Computed values

non-centrosymmetric orthorhombic Pca21 HfO2 co-substituted with N on 1.56% of the anion positions and H on 1.56% of the anion positions, stress-free, Hf32O62NH cell, uniform polarization reversal with oxygen crossing the cation planes, through Pbcm | r²SCAN+rVV10 | transition-state volume per cation 32.35 Å3 | calculated E_gap (at the transition state) 4.32 eV
amorphous indium gallium zinc oxide with an atomic ratio of In:Ga:Zn = 10:1:1, In atom (neighbours O at 2.09, 2.17, 2.19, 2.21, 2.25 and 2.30 Å; nearest metal In at 3.12 Å; 2.39 Å from the defect) at interstitial H (charge +1; as a hydroxyl; nearest metals In at 2.4 Å, In at 2.6 Å, In at 2.7 Å, In at 2.8 Å and In at 3.1 Å) | r²SCAN ΔSCF (remark: not checked against measurements; a learned potential made the glass; without the cell's charged background, about 0.2 eV higher per unit of positive charge) | In 3d XPS binding energy shift vs. the mean over In atoms in the defect-free film 0.25 eV
polar o-HfO2 with 6.25% of the cations replaced by Ti, (001) film at 0% biaxial strain, one quasi-random Hf30Ti2O64 cell, uniform polarization reversal with the polar and spacer layers swapping roles | DFT (PBEsol) (remark: not checked against measurements) | activation barrier for ferroelectric switching 40.3 meV per formula unit | total energy change on polarization reversal with the dopant configuration frozen 0.0 meV per formula unit | half of the polarisation reversal 2P_s along the c-axis 54.4 μC cm⁻²
zinc-blende ZnS(110) with mixed molecular and dissociated H2S, one per top Zn, one third as SH and H, surface S atom (bonded to H and Zn, and to Zn of the adsorbate; 0.1 Å below the adsorbate-free surface's top heavy atom; one of 2 alike) beside the adsorbed product of the step S-H* + ZnEt2 → S-ZnEt* + C2H6, coverage 0.82 per nm² | r²SCAN+rVV10 (remark: the surface is metastable, as it has a lower form; the product may have lower forms) | sulfur–hydrogen bond length 1.34 Å | sulfur–zinc bond length 2.30 Å | interatomic distance of the S-Zn bond (substrate to adsorbate) 2.41 Å